Calculated properties

Compound	System	Method	Remark	Result
β-Si3N4(0001) with 6.0 NH2 and 6.0 NH per nm²	band of the bend of NH bonded to two Si (mixed with the antisymmetric Si-N stretch of NH bonded to two Si; the lower in wavenumber of 2 such; one mode per cell) at the reacting site after the step Ru(dmbd)(CO)3 → Ru(dmbd)(CO)2* + CO (dmbd = 2,3-dimethylbutadiene), 1.5 nm² cell	r2SCAN+rVV10	such values missed their lab check in r2SCAN+rVV10; the product may have lower forms	harmonic wavenumber 1156 cm-1; harmonic wavenumber with D in place of H 1044 cm-1
hydroxylated (001) surface of monoclinic HfO2 with 7.6 bridging OH groups per nm²	band of the antisymmetric Hf-O stretch of OH bonded to three Hf (mixed with the antisymmetric Hf-O stretch of OH bonded to two Hf; one mode per cell) at the reacting site after the step O-H* + HfCl4 → O-HfCl3* + HCl, simulation cell of 1.1 nm²	PBEsol	such values missed their lab check in r2SCAN+rVV10; the product may have lower forms; less sure, as it couples to atoms that were held	harmonic wavenumber 400 cm-1
α-cristobalite SiO2(101) surface with 4.9 single silanol groups per nm²	band of the O-H stretch of weakly hydrogen-bonded OH bonded to Si (the higher in wavenumber of 2 such; 3 modes per cell) at the reacting site before the step O-H* + HfI4 → O-HfI3* + HI, simulation cell of 1.6 nm²	PBEsol	such values missed their lab check in r2SCAN+rVV10	harmonic wavenumber (intensity-weighted mean) 3588 cm-1
(001) face of silicon (2×1 structure, rest of the surface covered with H)	band of the Ge-Si stretch of SiH3 bonded to Ge (mixed with the motion of the slab's own bonds; one mode per cell) at the reacting site after the step SiH3CH3(g) → SiH3* + CH3* (at the two atoms of one dimer (bare Si and bare Ge)), simulation cell of 2.4 nm²	PBEsol	the product may have lower forms; less sure, as it couples to atoms that were held	harmonic wavenumber 347 cm-1